Calculated properties

compound, space group, system, theory, remark, result
Cu4Bi4Hf2O8Se3S, Amm2, -, DFT (r2SCAN), -, ρ_calc 9.227 g/cc; ⟨dNN⟩ 2.313 Å; cell length a 5.298 Å; unit-cell edge length b 5.297 Å; lattice parameter c 23.65 Å; mean nearest-neighbour (NN) distance of selenium for a coordination number of 4 2.498 Å
Cd₅SSe₄, No. 82, -, DFT (PBEsol), -, min. optical phonon freq. at Γ (imag. as negative) 46.72 cm-1
(110) titanium(II) selenide surface, No. 62, 9.0 Å film, DFT (PBEsol), -, surface energy per unit area 1.48 J m-2
Ir₂Pt₂Ni, No. 12, -, DFT (r2SCAN), doubtful: it includes the strain energy of another functional's geometry, ΔEf 0.07 eV atom⁻¹
(001) SrMgSn surface, No. 62, 4.4 Å film, PBEsol+D3(BJ), -, electron affinity χ 1.05 eV
Rb2Li2ZrTe4, C2, "neutral Te vacancy, 36-atom cell, from the pure elements", vdW-DF-C09, doubtful: it includes the strain energy of another functional's geometry, formation energy E_f 3.78 eV
(112̄0) Ga₄AlN₂As₃ surface, No. 160, 5.5 Å film, HISS, -, theoretical E_gap 1.54 eV
polonium(II) sulfide, No. 1, "neutral Po vacancy (1-fold site), 24-atom cell, S-rich", DFT (LDA), doubtful: it includes the strain energy of another functional's geometry, formation energy E_f 1.07 eV
(112̄0) Ga₄AlN₂P₃ surface, No. 160, 5.4 Å film, DFT (PBEsol), -, theoretical E_gap 0.73 eV
La₃Y₂Se₆, No. 12, "S incorporated on the Se sublattice (next to 3 Y), 1 in 18", r2SCAN+D3(BJ), -, substitution energy -0.43 eV
Pt₅Cu₃, No. 166, "neutral Pt vacancy (site 1 of 3), 32-atom cell, Cu-rich", r2SCAN+SOC, doubtful, formation energy E_f 1.23 eV
diarsenic triselenide, No. 164, "atomically thin sheet, 3 layers", PBEsol+D3(BJ), "doubtful: the k-points may have missed a band edge, or a crossing of bands", VBM depth below vacuum 5.03 eV